DFT results

Calculations on F3Fe2O (Cmcm) ((001) biaxial strain, ε = -1%) with DFT-PBE (remark: not the ground state) yield a cell parameter a of 7.003 Å, a b of 6.572 Å, a cell parameter along the c axis of 6.236 Å, a ρ of 4.274 g cm⁻³, a mean distance to the closest neighbouring atom of 1.996 Å and a shortest center-to-vertex distance in the Fe coordination polyhedron of 1.890 Å.
With DFT-PBEsol, we obtain for Ca5As3H (P63/mcm) (+1% biaxial strain in the (0001) plane) a cell parameter a of 8.475 Å, a cell parameter along the c axis of 6.498 Å, a ρ of 3.501 g cm⁻³, a mean distance to the closest neighbouring atom of 2.828 Å, a shortest center-to-vertex distance in the Ca coordination polyhedron of 2.651 Å and a maximum distance from Ca to its first-shell neighbors of 3.635 Å.